Computed values

Formula  Space group  System  Theory  Result
GeSiO4(110) slab  C2221  10.0 Å thick  GGA-PBEsol  electron affinity (EA) 4.32 eV
GeSi2C2Sn  P3m1  neutral missing Ge atom, pure-element reservoirs, 24-atom supercell  GGA-PBEsol  E_form 0.73 eV